{"formula": "amorphous phase of In-Ga-Zn-O with 1:3:2 cation stoichiometry", "case": "Ga atom (bonded to 4 O; 3.06 Å from the defect) at interstitial H (charge -1; as H on metal; nearest metals Ga at 1.5 Å, Zn at 2.6 Å, Ga at 3.0 Å, Ga at 3.0 Å and Ga at 3.1 Å)", "xc": "DFT-r2SCAN", "remark": "not checked against measurements; a learned potential made the glass; usually not the lowest form at this charge; without the cell's charged background, about 0.2 eV higher per unit of positive charge; with the core hole its sign may differ", "Ga 1s XPS binding energy shift (initial-state approximation) referenced to the mean of all Ga sites in the defect-free film [eV]": -0.10, "initial-state Ga 1s core-level shift (CLS) from the same atom's binding energy in the pristine structure [eV]": -0.09}
{"formula": "amorphous InGaZnO4 of low density (4.75 g/cm³)", "case": "Ga atom (bonded to 4 O; 3.71 Å from the defect) at an O vacancy holding one H (charge +1; as H on metal; the missing O was bonded to 2 In and 1 Zn; nearest metals In at 2.1 Å, Zn at 2.5 Å, In at 2.6 Å, Zn at 2.9 Å and Zn at 3.7 Å)", "xc": "DFT-r2SCAN", "remark": "not checked against measurements; a learned potential made the glass; without the cell's charged background, about 0.2 eV higher per unit of positive charge; with the core hole its sign may differ", "Ga 1s XPS binding energy shift (initial-state approximation) referenced to the mean of all Ga sites in the defect-free film [eV]": 0.56, "initial-state Ga 1s core-level shift (CLS) from the same atom's binding energy in the pristine structure [eV]": 0.18}
{"formula": "amorphous In-Ga-Zn oxide (In:Ga:Zn = 1:2:1)", "case": "Ga atom (with a share of the trapped electrons; neighbours O at 1.86, 1.99, 2.03 and 2.07 Å; nearest metal Ga at 2.61 Å; 1.84 Å from the defect) at an O vacancy (charge 0; the missing O was bonded to 3 Ga; nearest metals Ga at 1.6 Å, Ga at 1.8 Å, Ga at 2.4 Å, Zn at 2.7 Å and Ga at 3.5 Å)", "xc": "DFT-r2SCAN", "remark": "not checked against measurements; a learned potential made the glass; with the core hole its sign may differ", "Ga 1s XPS binding energy shift (initial-state approximation) referenced to the mean of all Ga sites in the defect-free film [eV]": 0.15, "initial-state Ga 1s core-level shift (CLS) from the same atom's binding energy in the pristine structure [eV]": 0.35}
{"formula": "amorphous In-Ga-Zn oxide (In:Ga:Zn = 10:1:1)", "case": "Ga atom (bonded to 4 O; 3.59 Å from the defect) at an O vacancy holding two H (charge +2; as one H on metal and a hydroxyl; the missing O was bonded to 3 In; nearest metals In at 1.8 Å, In at 2.3 Å, In at 2.3 Å, In at 3.2 Å and In at 3.6 Å)", "xc": "DFT-r2SCAN", "remark": "not checked against measurements; a learned potential made the glass; without the cell's charged background, about 0.2 eV higher per unit of positive charge; with the core hole its sign may differ", "Ga 1s XPS binding energy shift (initial-state approximation) referenced to the mean of all Ga sites in the defect-free film [eV]": -0.12, "initial-state Ga 1s core-level shift (CLS) from the same atom's binding energy in the pristine structure [eV]": 0.07}
{"formula": "Ga2O3 in the amorphous state", "case": "Ga atom (bonded to 4 O; 3.90 Å from the defect) at interstitial H (charge -1; as a hydroxyl; nearest metals Ga at 2.4 Å, Ga at 2.5 Å, Ga at 2.5 Å, Ga at 2.6 Å and Ga at 2.9 Å)", "xc": "DFT-r2SCAN", "remark": "not checked against measurements; a learned potential made the glass; metals trap two of the electrons, and in HSE06 such forms are almost never as stable as charge +1; without the cell's charged background, about 0.2 eV higher per unit of positive charge; with the core hole its sign may differ", "Ga 1s XPS binding energy shift (initial-state approximation) referenced to the mean of all Ga sites in the defect-free film [eV]": 0.20, "initial-state Ga 1s core-level shift (CLS) from the same atom's binding energy in the pristine structure [eV]": -0.10}
{"formula": "amorphous In-Ga oxide (In:Ga = 3:1)", "case": "Ga atom (neighbours O at 1.87, 1.91, 1.98, 1.99 and 2.02 Å; nearest metal Ga at 3.03 Å), defect-free, quenched sample 1", "xc": "DFT-r2SCAN", "remark": "not checked against measurements; a learned potential made the glass", "Ga 1s XPS binding energy shift (initial-state approximation) referenced to the mean of all Ga sites in the defect-free film [eV]": -0.21}
{"formula": "amorphous indium gallium oxide with an atomic In:Ga ratio of 1:2", "case": "Ga atom (bonded to 5 O; 3.54 Å from the defect) at an O vacancy holding two H (charge +2; as one H on metal and a hydroxyl; the missing O was bonded to 1 In and 2 Ga; nearest metals Ga at 1.8 Å, In at 2.1 Å, Ga at 2.2 Å, In at 3.3 Å and Ga at 3.6 Å)", "xc": "DFT-r2SCAN", "remark": "not checked against measurements; a learned potential made the glass; the structure isn't a minimum in HSE06; without the cell's charged background, about 0.2 eV higher per unit of positive charge; with the core hole its sign may differ", "Ga 1s XPS binding energy shift (initial-state approximation) referenced to the mean of all Ga sites in the defect-free film [eV]": 0.12, "initial-state Ga 1s core-level shift (CLS) from the same atom's binding energy in the pristine structure [eV]": 0.12}
{"formula": "amorphous phase of In-Ga-Zn-O with 4:1:1 cation stoichiometry", "case": "Ga atom (bonded to 5 O; 3.41 Å from the defect) at an O vacancy holding one H (charge -1; as H on metal; the missing O was bonded to 2 In and 2 Ga; nearest metals Ga at 1.8 Å, Ga at 2.2 Å, In at 2.3 Å, In at 2.3 Å and Ga at 3.4 Å)", "xc": "DFT-r2SCAN", "remark": "not checked against measurements; a learned potential made the glass; the structure isn't a minimum in HSE06; it may ionize in a larger cell; metals trap two of the electrons, and in HSE06 such forms are almost never as stable as charge +1; without the cell's charged background, about 0.2 eV higher per unit of positive charge; with the core hole its sign may differ", "Ga 1s XPS binding energy shift (initial-state approximation) referenced to the mean of all Ga sites in the defect-free film [eV]": 0.08, "initial-state Ga 1s core-level shift (CLS) from the same atom's binding energy in the pristine structure [eV]": 0.27}
{"formula": "amorphous In-Ga-Zn oxide (In:Ga:Zn = 3:2:1)", "case": "Ga atom (bonded to 5 O; to 4 O without the defect; 2.41 Å from the defect) at interstitial H (charge -1; as a hydroxyl; nearest metals Ga at 2.4 Å, In at 2.8 Å, In at 2.9 Å, In at 3.1 Å and Ga at 3.1 Å)", "xc": "DFT-r2SCAN", "remark": "not checked against measurements; a learned potential made the glass; metals trap two of the electrons, and in HSE06 such forms are almost never as stable as charge +1; includes a lasting rearrangement of the glass; without the cell's charged background, about 0.2 eV higher per unit of positive charge; with the core hole its sign may differ", "Ga 1s XPS binding energy shift (initial-state approximation) referenced to the mean of all Ga sites in the defect-free film [eV]": 0.14, "initial-state Ga 1s core-level shift (CLS) from the same atom's binding energy in the pristine structure [eV]": -0.03}
{"formula": "amorphous In-Ga oxide (In:Ga = 2:1)", "case": "Ga atom (bonded to 4 O; 3.91 Å from the defect) at interstitial H (charge -1; as a hydroxyl; nearest metals Ga at 2.4 Å, In at 2.5 Å, Ga at 2.6 Å, In at 2.6 Å and In at 2.7 Å)", "xc": "DFT-r2SCAN", "remark": "not checked against measurements; a learned potential made the glass; metals trap two of the electrons, and in HSE06 such forms are almost never as stable as charge +1; without the cell's charged background, about 0.2 eV higher per unit of positive charge; with the core hole its sign may differ", "Ga 1s XPS binding energy shift (initial-state approximation) referenced to the mean of all Ga sites in the defect-free film [eV]": 0.06, "initial-state Ga 1s core-level shift (CLS) from the same atom's binding energy in the pristine structure [eV]": 0.08}
{"formula": "amorphous indium gallium oxide with an atomic In:Ga ratio of 1:1", "case": "Ga atom (bonded to 4 O; 2.54 Å from the defect) at an O vacancy (charge +2; the missing O was bonded to 2 In and 1 Ga; nearest metals In at 2.1 Å, Ga at 2.5 Å, In at 2.6 Å, In at 3.2 Å and In at 3.3 Å)", "xc": "DFT-r2SCAN", "remark": "not checked against measurements; a learned potential made the glass; includes a lasting rearrangement of the glass; without the cell's charged background, about 0.2 eV higher per unit of positive charge; with the core hole its sign may differ", "Ga 1s XPS binding energy shift (initial-state approximation) referenced to the mean of all Ga sites in the defect-free film [eV]": -0.20, "initial-state Ga 1s core-level shift (CLS) from the same atom's binding energy in the pristine structure [eV]": 0.12}
{"formula": "amorphous phase of In-Ga-Zn-O with 3:1:2 cation stoichiometry", "case": "Ga atom (neighbours O at 1.82, 1.87, 1.90, 2.01 and 2.12 Å; nearest metal Zn at 2.84 Å), defect-free, melt-quenched sample 1", "xc": "DFT-r2SCAN", "remark": "not checked against measurements; a learned potential made the glass", "Ga 1s XPS binding energy shift (initial-state approximation) referenced to the mean of all Ga sites in the defect-free film [eV]": 0.00}